First-principles data

Calculations on orthorhombic SbAsCl2F6 (#59) with r²SCAN+D4 yield a magnetic moment of 0.00 μB per atom.

With DFT-r2SCAN, we obtain for Nb4Co5Sb5 (I-4) a formation energy of -0.37 eV per atom.

Calculations on CsNa2Li(N3)4 (C2) with DFT-r2SCAN yield a density of 2.31 g/cm³ and a cohesive energy of 3.96 eV/atom.

Calculations on tetragonal Ni2Lu3La12 (#139) with DFT-r2SCAN yield a magnetic moment of 0.00 μB per atom.

With DFT-PBE, we obtain for monoclinic Zr2Ag3F14 (#12) a density of 4.23 g/cm³, an energy above competing phases of 4 meV/atom and a cohesive energy of 4.39 eV/atom.

With GW (G0W0@r²SCAN), we obtain for trigonal BaK2O2 (#164) a calculated band gap of 4.09 eV.

With DFT-r2SCAN, we obtain for tetragonal GaMnPd2 (#139) a volume of 14.5 Å³ per atom.

With r²SCAN+rVV10, we obtain for rhombohedral RaCs4SbBr3 (#160) a volume of 44.2 Å³ per atom.

Calculations on trigonal Cu2OsZr2Ca (#164) with DFT-r2SCAN yield a density of 7.86 g/cm³, an energy above competing phases of 130 meV/atom, a cohesive energy of 5.07 eV/atom and a states at Fermi level of 0.57 per eV per atom.

Calculations on orthorhombic Ti2Br3F3 (#38) with r²SCAN+rVV10 yield a volume of 22.6 Å³ per atom.

With DFT-r2SCAN, we obtain for monoclinic Zr3La2Si4 (#14) a volume of 21.8 Å³ per atom.

With HSE06, on r²SCAN's cells, we obtain for Rb2NaInP2 (Ibam) a HSE06 gap's slope with pressure of 154.3 meV per GPa.